{"compound": "NiPtAl2", "space_group": "P4/mmm", "system": "+0.8% uniaxial strain along [001]", "method": "r2SCAN", "atomic volume [Å³/atom]": 13.2}
{"compound": "CdMgO4Zn2", "space_group": "I-42m, tetragonal", "method": "r2SCAN", "remark": "without LO-TO splitting", "highest phonon wavenumber at q = 0 (without LO–TO splitting) [cm⁻¹]": 553}